Simulation summary

PaNi3 (space group P63/mmc), (10-11) surface, no spin
functional: r2SCAN
workfunction: 4.2 eV

K3La2O4 (space group P-3m1), (01-13) surface
functional: r2SCAN
workfunction: 1.7 eV

BaCuSbF (space group P4/nmm), (1 0 1) surface
functional: r²SCAN+rVV10
workfunction: 4.0 eV

ScMnCo4Al2 (space group R-3m), (10-11) surface
functional: r2SCAN
workfunction: 4.1 eV